First-principles data

- amorphous HfO2 with 6.7 OH per nm², reaction [C4H4N]* + HfCp(NMe2)3 → NMe2* + [C4H4N]Hf(C5H5)(NMe2)2 (HfCp(NMe2)3 = (cyclopentadienyl)tris(dimethylamido)hafnium) at a full inhibitor layer of pyrrole (bound by pyrrole + OH* → C4H4N* + H2O; 3.3 per nm²), 1.19 nm² cell, gas at 10 Pa: transition-state theory on r2SCAN+rVV10 (remark: not checked against measurements; one patch of a glass that a learned potential made; with estimated vibrations) Arrhenius activation energy for desorption of the gaseous product at 250 °C 1.05 eV, log10 A (s⁻¹) for desorption of the gaseous product at 250 °C 21.2, 250 °C desorption rate constant of the gaseous product, as log10(k/s⁻¹) 11.1
- gaseous Zr(OH)4: PBE0-D3(BJ) d(Zr-O), centre to ligand 1.932 Å, intrinsic atomic orbital charge on the central Zr 1.70 e, net atomic charge of the central zirconium atom by Bader partitioning 2.70 e
- N_O in amorphous In-Ga oxide (In:Ga = 3:1), charge -1, as a nitride ion, with N bonded to Ga at 1.93 Å, In at 2.13 Å, In at 2.19 Å, In at 2.40 Å, In at 2.58 Å: r²SCAN (remark: a learned potential made the glass) harmonic frequency of the defect's highest localized mode with the host clamped 673 1/cm, Bader charge q_Bader of that N -1.61 e
- amorphous In-Ga oxide (In:Ga = 2:1), O atom (bonded to 3 In and 1 Ga; 3.86 Å from the defect) (the higher in coupling of 2 such) at interstitial H (charge -1; as a hydroxyl; nearest metals Ga at 2.3 Å, In at 2.6 Å, Ga at 2.7 Å, In at 3.0 Å and Ga at 3.5 Å): HSE06 on r2SCAN geometries (remark: such values missed their lab check; a learned potential made the glass; it may ionize in a larger cell; metals trap two of the electrons, and in HSE06 such forms are almost never as stable as charge +1; includes a lasting rearrangement of the glass) ¹⁷O quadrupole coupling C_Q (eQV_zz/h) 3.07 MHz
- gas-phase dissociative electron attachment e⁻ + Ru(allyl)I(CO)3 → Ru(allyl)(CO)3 + I⁻: PBE0-D3(BJ)//ωB97X-D3(BJ) (remark: not checked against measurements) E_th (thermochemical, 0 K) -0.53 eV
- cubic AlAs (aluminum arsenide) (space group F4̄3m, No. 216), 1/6[112̄](111) slip, in the glide set: PBEsol on r2SCAN geometries (remark: not checked against measurements) γ_us (normal relaxation only) 1297 mJ/m², generalised stacking fault energy at complete slip, with relaxation restricted to the normal direction 18.0 mJ/m²
- Cl⁻ production by DEA to gas-phase AsO₂Cl with AsO₂ as the neutral fragment: CCSD(T)//ωB97X-D3(BJ) (remark: not checked against measurements) E_th (thermochemical, 0 K) -0.87 eV
- gas-phase reaction SiH3(nBu) → SiH2 + butane: transition-state theory on r2SCAN-D4//PBE0-D3(BJ) (remark: not checked against measurements) log10 k∞ (s⁻¹) at 200 °C -16.6, log10 k∞ (s⁻¹) at 300 °C -11.3, log10 k∞ (s⁻¹) at 400 °C -7.6
- InGaZnO₄ in the amorphous phase, Ga atom (bonded to 5 O; 3.44 Å from the defect) at interstitial H (charge -1; as a hydroxyl; nearest metals Zn at 2.6 Å, Zn at 2.7 Å, In at 2.7 Å, In at 2.9 Å and Zn at 3.4 Å): LAK on r2SCAN geometries (remark: such values missed their lab check; a learned potential made the glass; it may ionize in a larger cell; metals trap two of the electrons, and in HSE06 such forms are almost never as stable as charge +1) C_Q (e²qQ/h) of ⁷¹Ga 18.4 MHz
- (101)-oriented α-cristobalite SiO₂ with 4.9 single surface silanol groups per square nanometer, etch step (*NH)(*O)2SiF + H2O(g) → (*NH)(*O)SiF(OH) + *OH (H2O breaking the Si-O back bond; NH in place of one of the site's O neighbours), 1.63 nm² cell: HSE06-D3(BJ)//r2SCAN+rVV10 with a CCSD(T) cluster correction (remark: not checked against measurements) pre-reaction adsorption energy (negative = favorable) -0.64 eV, product energy minus the sum of the isolated reactant energies 0.08 eV
- rearranged NH₂- and NH-terminated amorphous Si₃N₄ surface at an adsorbed HF coverage of 5.2 nm⁻², 1.16 nm² cell: HSE06//r2SCAN+rVV10 (remark: a rebuilt layer, which a real surface needn't reach; one patch of a glass that a learned potential made) ΔV_vac relative to the unmodified surface, referenced to the bulk-like potential in the slab interior 0.27 eV
- the gas-phase dissociative electron attachment e⁻ + AlH2(NCO) → AlH2⁻ + NCO: r2SCAN-D4//ωB97X-D3(BJ) (remark: not checked against measurements) E_th (thermochemical, 0 K) 4.22 eV
- Cl⁻ production by DEA to gas-phase WCl₅(AsH₃) with WCl₄(AsH₃) as the neutral fragment: r2SCAN-D4//ωB97X-D3(BJ) (remark: not checked against measurements) E_th (thermochemical, 0 K) -0.74 eV
- diamond cubic Si (space group Fd-3m), Mg on Si's site, charge -2, no free-carrier scattering, 1e20 defects/cm³, 300 K, relaxation-time approximation: HSE06 (partly with r2SCAN force constants) + T-matrix and Boltzmann transport (remark: the same calculation in r2SCAN missed its lab check on dopants that give free carriers) phonon frequency f_50 at 50% of the accumulated κ_ph 1.7 THz, phonon MFP at 50% thermal conductivity accumulation 1600 nm
- phosphorus-doped 4H-SiC (P6_3mc) containing 1.3×10²¹ cm⁻³ of substitutional P_C (2.78% of that sublattice), periodic array of neutral dopants, site beside 4 Si (hexagonal), at the undoped r2SCAN lattice, site symmetry 3m, no spin-orbit coupling: TASK on r2SCAN geometries (remark: not checked against measurements; another form is close in energy, and other methods may prefer it) Fermi energy measured from the bottom of the conduction band in the dopant-free host with as many added electrons and a uniform neutralizing background 0.433 eV
- the gas-phase dissociation CuClBr → CuBr + Cl: r2SCAN-D4//ωB97X-D3(BJ) (remark: not checked against measurements; the double hybrid and the other functionals disagree) dissociation energy at 0 K 3.22 eV
- α-alumina, iridium at the aluminum position, net spin 0 μB at charge 0 and 1 μB at charge -1: r²SCAN (remark: such values missed their lab check) Franck–Condon relaxation energy in charge state 0 after a vertical transition from charge state -1 1.78 eV, Huang–Rhys factor in charge state 0, starting from the geometry of charge state -1 25, effective phonon energy ħΩ in charge state 0, along the 0/-1 configuration coordinate 64 meV, Franck–Condon relaxation energy in charge state -1 after a vertical transition from charge state 0 1.73 eV, Huang–Rhys factor in charge state -1, starting from the geometry of charge state 0 28, effective phonon energy ħΩ in charge state -1, along the 0/-1 configuration coordinate 56 meV
- CH₃NCNCH₃* → CH₃NCNCH₂* + H* on the Si-terminated CoSi₂(111) surface: harmonic transition-state theory on RPBE//rev-vdW-DF2 base-10 logarithm of the forward reaction rate constant in s⁻¹ at 200 °C -2.9, base-10 logarithm of the forward reaction rate constant in s⁻¹ at 300 °C -0.1, base-10 logarithm of the forward reaction rate constant in s⁻¹ at 400 °C 1.8, log10(k_rev/s⁻¹) at 300 °C, per site at unit coverages 7.1, log10 γ at 300 °C, γ = reaction probability per gas-surface collision -8.2
- H-passivated Si(001)-(2×1) with +1.5% biaxial in-plane strain, neutral Ge atom on Si's site, 2.44 nm² cell: r2SCAN+rVV10 average Ge–host bond length in the topmost atomic layer 2.42 Å, average bond length between Ge in the second atomic layer and its host neighbors 2.42 Å, mean length of the Ge atom's bonds to the host (in the third atomic layer (between the dimer rows)) 2.43 Å, mean length of the Ge atom's bonds to the host (in the third atomic layer (under a dimer row)) 2.39 Å, mean length of the Ge atom's bonds to the host (in the fourth atomic layer (between the dimer rows)) 2.42 Å, mean length of the Ge atom's bonds to the host (in the fourth atomic layer (under a dimer row)) 2.38 Å
- clean Cu(111) surface, (cyclopentadienyl)tris(dimethylamido)hafnium adsorbed on a full inhibitor layer of aniline (bound by aniline → C6H6N* + ½ H2; 5.4 per nm²), less one molecule per cell,, 1.48 nm² cell: optB88-vdW//r2SCAN+rVV10 (remark: not checked against measurements) molecular ΔE_ads (negative for binding) -0.82 eV
- near-interface hydrogen interstitial in Al₂O₃/4H-SiC(0001), 2.0 Å into the amorphous Al2O3 from interface 1, the Si face, (0001), of 4H-SiC against Al2O3, bonded to 1 O at charge +1, bonded to 2 Al at charge -1: TASK (remark: one site in one model; shallow levels aren't counted) stable charge state in the p-type limit (E_F at the top of the 4H-SiC valence band) 1 e, defect charge state with the Fermi level at the conduction band edge of 4H-SiC -1 e
- the reaction AlCl* → Al* + Cl* on Al-terminated RuAl(100): harmonic transition-state theory on RPBE//rev-vdW-DF2 base-10 logarithm of the forward reaction rate constant in s⁻¹ at 200 °C 10.2, base-10 logarithm of the forward reaction rate constant in s⁻¹ at 300 °C 10.6, base-10 logarithm of the forward reaction rate constant in s⁻¹ at 400 °C 10.9, log10(k_rev/s⁻¹) at 300 °C, per site at unit coverages 8.5, log10 γ at 300 °C, γ = reaction probability per gas-surface collision 0.0
- gaseous SnClI, name: chloroiodotin: ωB97M-V//ωB97X-D3(BJ) (remark: not checked against measurements) vertical ionization potential 9.37 eV, adiabatic ionization energy (AIE) 9.17 eV, adiabatic EA 1.79 eV
- WSi2 (space group I4/mmm), randomly placed interstitial N atoms, 5.8 per 100 lattice sites, atoms at rest, averaged over directions: LDA + Kubo-Greenwood on PBEsol geometries (remark: not checked against measurements; the cells have too few levels near the Fermi level for a sure extrapolation; the true value may be far higher, owing to localization; the host has few or slow carriers, so it may be off severalfold) electrical resistivity in the T → 0 limit 375 uOhm cm, residual electrical resistivity normalized by defect concentration 64 μΩ cm per % of sites